First-principles data

Ba2NiCu2 (R-3m) was studied in r2SCAN+rVV10, where its quadrupole coupling size (Ni) equals 10.2 MHz and its highest NQR line (Ni) equals 5.09 MHz.
PdHgCs2Cl6 (I4/mmm, #139) was studied in r2SCAN+rVV10, where its quadrupole coupling size (Hg) equals 442 MHz and its highest NQR line (Hg) equals 221 MHz.
Within r2SCAN, Au2Ni (I4/mmm, #139) is found to have a quadrupole coupling size (Au) of 35.2 MHz and a highest NQR line (Au) of 17.7 MHz.
Ga3AuLa (I4mm, #107) was studied in r2SCAN, where its quadrupole coupling size (Au) equals 47.1 MHz and its highest NQR line (Au) equals 23.6 MHz.
Al2IrTi3C (Fd-3m, #227) was studied in r2SCAN, where its quadrupole coupling size (Ir) equals 297 MHz and its highest NQR line (Ir) equals 149 MHz.
Within r2SCAN, GaIrSc2 (P4/mmm, #123) is found to have a quadrupole coupling size (Ir) of 102 MHz and a highest NQR line (Ir) of 51.1 MHz.
Within r2SCAN+rVV10, SnAu2CaSe4 (I222, #23) is found to have a quadrupole coupling size (Au) of 584 MHz and a highest NQR line (Au) of 292 MHz.
Within r2SCAN, MgPd2Pt5 (I4/mmm) is found to have a quadrupole coupling size (Pd) of 1.33 MHz and a highest NQR line (Pd) of 0.398 MHz.
Within r2SCAN, Zn3IrCa2Ge4 (P-4m2, #115) is found to have a quadrupole coupling size (Ir) of 198 MHz and a highest NQR line (Ir) of 99.1 MHz.
IrTiLi4O6 (C2, #5) was studied in r2SCAN, where its quadrupole coupling size (Ir) equals 482 MHz and its highest NQR line (Ir) equals 242 MHz.
Within r2SCAN, Au2PdLiO4 (C2/m, #12) is found to have a quadrupole coupling size (Au) of 335 MHz and a highest NQR line (Au) of 169 MHz.
HgAuCs2Cl (P4/nmm, #129) was studied in r2SCAN+rVV10, where its quadrupole coupling size (Hg) equals 8.37 MHz and its highest NQR line (Hg) equals 4.19 MHz.